DFT results

Compound; Space group; Theory; Calculated direct band gap [eV]
K4Mn2O7; #12; HSE; 3.07